Q: What does harmonic transition-state theory on RPBE//rev-vdW-DF2 give for Zn–O bond scission of ZnO* to Zn* + O* over Ru(0001) (remark: no saddle, as the path falls straight to the products; a reactant or product has no intact minimum)?
A: The base-10 logarithm of the per-site reverse rate constant in s⁻¹ at 300 °C and unit coverages is 7.9.

Q: What does harmonic transition-state theory on RPBE//rev-vdW-DF2 give for the splitting of surface-bound HCl into chlorine and hydrogen adatoms on the (110) face of molybdenum precovered with 5.3 carbon atoms per square nanometer (supercell area of 1.12 nm²) (remark: the surface itself rearranges; the layer rearranges into a lower form than its reference; the layer has a lower arrangement that the search missed; the saddle is mainly another motion than the bond's breaking)?
A: The base-10 logarithm of the per-site reverse rate constant in s⁻¹ at 300 °C and unit coverages is -7.5.

Task: estimate the harmonic transition-state theory on optB88-vdW//rev-vdW-DF2 result for the reaction SiF* + H* → HF* + Si* on Si-terminated tetragonal MoSi2(112) (remark: the same calculation in rev-vdW-DF2 missed its lab check on barriers).
Answer: base-10 logarithm of the per-site reverse rate constant in s⁻¹ at 300 °C and unit coverages 7.0

Task: estimate the harmonic transition-state theory on r2SCAN+rVV10//rev-vdW-DF2 result for the reaction OH* → H* + O* on Co/Si-terminated CoSi(100) precovered with 15.4 Si per nm² (supercell area of 1.17 nm²) (remark: the same calculation in rev-vdW-DF2 missed its lab check on clean surfaces' barriers; the surface itself rearranges; the layer rearranges into a higher form than its reference, and a lower one may exist; the barrier may be too high, as the path starts above the reactants' lowest state; the slab's lower magnetic state isn't used).
Answer: base-10 logarithm of the per-site reverse rate constant in s⁻¹ at 300 °C and unit coverages -1.8

Task: estimate the harmonic transition-state theory on rev-vdW-DF2 result for the reaction Ti(cyclo[CCHCHCHCH])* → Ti* + cyclo[CCHCHCHCH]* on Si-terminated C54-TiSi2(111) (remark: this method missed its lab check on barriers; the surface itself rearranges).
Answer: base-10 logarithm of the per-site reverse rate constant in s⁻¹ at 300 °C and unit coverages 6.2

Task: estimate the harmonic transition-state theory on r2SCAN+rVV10//rev-vdW-DF2 result for the reaction AlH(CH3)2Cl* → Al(CH3)2Cl* + H* on Al/Ir-terminated IrAl(110) (remark: the same calculation in rev-vdW-DF2 missed its lab check on barriers).
Answer: base-10 logarithm of the per-site reverse rate constant in s⁻¹ at 300 °C and unit coverages 11.3

Task: estimate the harmonic transition-state theory on rev-vdW-DF2 result for the fragmentation of surface-bound Mo(NH3)(PF3) into surface-bound Mo(PF3) and NH3 on the (001) face of beta-Mo2N terminated by molybdenum and nitrogen (remark: this method missed its lab check on barriers; the program warned about an electronic state).
Answer: base-10 logarithm of the per-site reverse rate constant in s⁻¹ at 300 °C and unit coverages 8.8

Q: What does harmonic transition-state theory on rev-vdW-DF2 give for the reaction NH* + O* → OH* + N* on Si-terminated CoSi2(111) precovered with 16.1 Si per nm² (supercell area of 1.12 nm²) (remark: this method missed its lab check on clean surfaces' barriers; the surface itself rearranges)?
A: The base-10 logarithm of the per-site reverse rate constant in s⁻¹ at 300 °C and unit coverages is 5.7.

Q: What does harmonic transition-state theory on RPBE//rev-vdW-DF2 give for the reaction of Al(CH3CH(CH2)CH3)3Br* with TiBr3* to form Al(CH3CH(CH2)CH3)2Br* and Ti(CH3CH(CH2)CH3)Br3* on aluminum-terminated Al3Ti(110)?
A: The base-10 logarithm of the per-site reverse rate constant in s⁻¹ at 300 °C and unit coverages is 5.3.

Q: What does harmonic transition-state theory on optB88-vdW//rev-vdW-DF2 give for *CH2CH2I → *CH2CHI + *H over Rh(111) (remark: the same calculation in rev-vdW-DF2 missed its lab check on barriers; only an estimate, as no saddle converged; a reactant or product has no intact minimum)?
A: The base-10 logarithm of the per-site reverse rate constant in s⁻¹ at 300 °C and unit coverages is 8.6.

Task: estimate the harmonic transition-state theory on RPBE//rev-vdW-DF2 result for SiHI2_ads → SiHI_ads + I_ads on silicon-terminated TaSi2(10-12) (remark: the surface itself rearranges; no saddle, as the path falls straight to the products).
Answer: base-10 logarithm of the per-site reverse rate constant in s⁻¹ at 300 °C and unit coverages 7.0